crystal, theory, interface distance d_int [Å]
LaGaO3 (120)/Rh (001) interface, r2SCAN+rVV10, 1.50